Computed values

Calculations on GaPt4Fe3(001) (space group Pmmm, No. 47) with r2SCAN meta-GGA yield an E_ads(N) from r2SCAN of -0.10 eV, an E_ads(O) from r2SCAN of 0.13 eV and an E_ads(N) − E_ads(O) (r2SCAN) of -0.23 eV.

Calculations on tetragonal Ta5Si3 with r2SCAN meta-GGA (remark: −3.35 eV on another face) yield an E_ads(N) from r2SCAN of -2.94 eV.

Calculations on Ga6Fe6Ti(010) (space group Immm, No. 71) with r2SCAN meta-GGA yield an E_ads(N) from r2SCAN of -0.55 eV, an E_ads(O) from r2SCAN of -0.86 eV and an E_ads(N) − E_ads(O) (r2SCAN) of 0.305 eV.

With r2SCAN meta-GGA, we obtain for ZnRh3Ca2(0001) (space group R-3m, No. 166) an E_ads(N) from r2SCAN of -1.51 eV.